orthorhombic dicesium trisulfide (Cs2S3) (Cmc2_1) | DFT-PBE | electron effective mass: 0.71 m_e
In4P2AsSb (Pm) | DFT-PBE | lowest optical phonon at the zone centre (negative if imaginary): 34.54 cm⁻¹
trigonal In3GaTe2Se2 (P3m1), +1% biaxial strain in the (0001) plane | PET-OMAD-S+D3(BJ) (machine-learned potential) | volume: 29.2 Å³/atom
cubic CaGa5 (F-43m), at 0.5 GPa | DFT-PBE | calculated band gap: 0.00 eV
Ba3Sn2 (P43212) | SevenNet-l3i5 (machine-learned potential) | formation energy: -0.66 eV/atom
orthorhombic FeCoPtNi (Pmmm), +0.8% uniaxial strain along [001] | EAM (force field) | volume: 11.7 Å³/atom
tetragonal CaPbF4 (P4/nmm) | DFT (LDA) (remark: doubtful: it includes the strain energy of another functional's geometry) | formation energy: -3.14 eV/atom
Hg2SSe (P3m1) | LAK | volume: 29.6 Å³/atom
monoclinic Ga2Al2P3As (Pm), +1.2% uniaxial strain along [100] | PET-MAD-S 1.6 (machine-learned potential) | energy relative to the unstrained cell: 1.132 meV/atom | uniaxial stress, positive in tension: 1.437 GPa
monoclinic Cs2Ag4Cl4IBr (Pm) | DFT-PBEsol | lattice constant a: 7.740 Å | lattice constant b: 5.754 Å | lattice constant c: 8.818 Å | density: 4.662 g/cm³ | mean distance to the nearest neighbour: 2.742 Å | β of the conventional cell: 108.4 °
orthorhombic ordered Si0.5Ge0.5 (Ama2), +4.5% shear strain between [001] and [010] | GFN1-xTB (tight binding) (remark: doubtful: the gap is so narrow that the bands may be crossed or inverted) | calculated band gap: 0.04 eV [observed: Si0.5Ge0.5 (alloy, amorphous): optical gap = 1.45 eV (film, hydrogenated a-Si,Ge:H, about 50 at.% Ge, glow discharge, Tauc plot)]
MgBr2, sheet | PET-OMat-S (machine-learned potential) (remark: without LO-TO splitting) | highest zone-center phonon: 319 cm-1
orthorhombic TiNiSi (Pnma), at 3 GPa | DFT-PBE | density of states within about 0.4 eV of the Fermi level: 0.543 states/eV per atom
tetragonal TaIrCo2 (P4/mmm) | MS2 | density of states within about 0.2 eV of the Fermi level: 0.491 states/eV per atom | mean Fermi velocity: 3.821 10⁵ m/s
tetragonal TiTaAgCu2 (I4mm) | MACE-MPA-0 (machine-learned potential) | lowest optical phonon at the zone centre (negative if imaginary): 72.76 cm⁻¹
orthorhombic ordered Mg0.5Zn0.5O (Pmn2_1) | GW (G0W0@PBE) | calculated band gap: 3.32 eV [observed: Mg0.5Zn0.5O (alloy): band gap = 4.5 eV (film)]
monoclinic Zn3P2O8 (C2/c), +2.4% uniaxial strain along [010], other dimensions held | DFT-PBE | mean distance to the nearest neighbour: 1.640 Å | shortest distance from Zn to its first shell of neighbours: 1.930 Å | longest distance from Zn to its first shell of neighbours: 2.039 Å
tetragonal PZT 50/50 (Pb2ZrTiO6) (P4mm), -2% biaxial strain in the (001) plane | revPBE | calculated band gap: 2.47 eV
cubic FeCo (Pm-3m), on the lattice of TiCo | DFT-PBE (remark: doubtful; without LO-TO splitting) | highest zone-center phonon: 181 cm-1
AuInS2 (C2/m) | DFT (r2SCAN) | density of states within about 0.2 eV of the Fermi level: 0.260 states/eV per atom | mean Fermi velocity: 4.842 10⁵ m/s
tetragonal barium iron niobate (Ba2FeNbO6) (I4/mmm) | DFT-PBEsol | volume: 13.2 Å³/atom
trigonal Pb2MgS2Se (P3m1), on the lattice of Pb2CdS2Se | DFT-PBEsol (remark: without LO-TO splitting) | highest zone-center phonon: 259 cm-1
tetragonal InLiO (P4/mmm), at 10 GPa | DFT-PBE | density of states within about 0.2 eV of the Fermi level: 0.125 states/eV per atom
rhombohedral Li2HCl (R-3m) | GW (G0W0@PBEsol) | calculated smallest direct gap: 6.095 eV
monoclinic BaGa2As2 (P2_1/c) | PBE0 | calculated smallest direct gap: 2.537 eV
rhombohedral SbTiO3 (R3m) | MACE-MPA-0 (machine-learned potential) | formation energy: -2.14 eV/atom
tetragonal ZnSnO2 (P4mm) | rev-vdW-DF2 | volume: 17.3 Å³/atom
orthorhombic ordered Ge0.125Si0.875 (Amm2), at 4.5 GPa | PET-OMAD-S (machine-learned potential) | volume: 19.4 Å³/atom
rocksalt strontium telluride | DFT-PBEsol | mean electronic relative permittivity: 6.232 | long-wavelength refractive index (mean over directions): 2.496 | birefringence (extraordinary less ordinary index): 0.000 [observed: refractive index = 2.408 (at 589 nm)]
rhombohedral ordered Sc0.5Ga0.5N (R-3m) | DFT (LDA) | lowest optical phonon at the zone centre (negative if imaginary): 136.2 cm⁻¹
trigonal GeY2Sb2Te7 (P3m1) | rev-vdW-DF2 | volume: 32.0 Å³/atom
rhombohedral WSi4C5 (R3m) | PET-OMat-S (machine-learned potential) (remark: without LO-TO splitting) | highest zone-center phonon: 851 cm-1